Simulation summary

LiSc2NbO6 (space group R3), W substituting for Nb, 1 in 4 by HISS (remark: doubtful: differences from other cells or methods may come from unequal k-meshes, smearings or other settings) → max. atomic spin moment m_s 0.479 μ_B
WCrO4 (space group #65), (010)-oriented surface, 10.0 Å film by HSE03 (remark: not the ground state) → max. atomic spin moment m_s 2.694 μ_B